DFT results

DFT-r2SCAN run on melt-quenched amorphous InGaZnO4 (quench rate 270 K/ps), O atom (bonded to 1 Ga and 3 Zn; 3.07 Å from the defect) at an O vacancy (charge 0; the missing O was bonded to 2 In and 2 Zn; nearest metals Zn at 1.7 Å, In at 1.9 Å, In at 2.1 Å, Zn at 2.6 Å and Zn at 3.2 Å) (remark: such values missed their lab check; a learned potential made the glass) finished: ¹⁷O C_Q = -1.65 MHz, EFG tensor asymmetry = 0.49